{"compound": "gaseous CHF2OCF2", "method": "ωB97M-V//ωB97X-D3(BJ)", "remark": "not checked against measurements", "adiabatic electron affinity [eV]": 2.17}
{"compound": "gaseous ZnS", "system": "name: zinc monosulfide", "method": "PBE0-D3(BJ)//ωB97X-D3(BJ)", "remark": "this method's mean absolute error is over its lab check's limit", "adiabatic electron affinity [eV]": 2.38}
{"compound": "gaseous CH3SO3", "method": "ωB97M-V//ωB97X-D3(BJ)", "remark": "not checked against measurements", "adiabatic electron affinity [eV]": 4.38}
{"compound": "gaseous CoMe(CO)", "system": "name: carbonyl(methyl)cobalt", "method": "r2SCAN-D4//ωB97X-D3(BJ)", "remark": "not checked against measurements; the double hybrid and the other functionals disagree", "adiabatic electron affinity [eV]": 1.38, "vertical electron detachment energy of the anion [eV]": 1.46}
{"compound": "gaseous SiH2MeCl", "system": "name: chloro(methyl)silane", "method": "ωB97M-V//ωB97X-D3(BJ)", "remark": "the ion is at best metastable", "adiabatic electron affinity [eV]": -0.59}
{"compound": "gaseous GaH3(NH3)", "system": "name: amminetrihydridogallium", "method": "B2GP-PLYP-D3(BJ)//ωB97X-D3(BJ)", "remark": "not checked against measurements; the ion is at best metastable; a dipole-bound anion wouldn't show in this basis", "EA (adiabatic, anion made up of loosely associated fragments) [eV]": -0.41}
{"compound": "gaseous W(CO)(N2)", "system": "name: carbonyl(dinitrogen)tungsten", "method": "ωB97M-V//ωB97X-D3(BJ)", "remark": "not checked against measurements; a ground state's spin is unsure; spin-contaminated", "adiabatic electron affinity [eV]": 1.49}
{"compound": "gaseous BMe2(NCO)", "system": "name: (isocyanato)dimethylborane", "method": "CCSD(T)//ωB97X-D3(BJ)", "remark": "not checked against measurements; the ion is at best metastable", "adiabatic electron affinity [eV]": -0.28, "vertical electron detachment energy of the anion [eV]": 1.15}